formula & space group & functional & remark & result \\
\hline
Cu$_2$RhBr$_6$ & R$\bar{3}$ & r2SCAN+D3(BJ) & without LO-TO splitting & highest Γ-point phonon frequency 254 1/cm \\
HfZr$_2$Pt$_2$NiAl$_3$ & Cm & SevenNet-l3i5 (machine-learned potential) & - & volume per atom 17 A^3/atom \\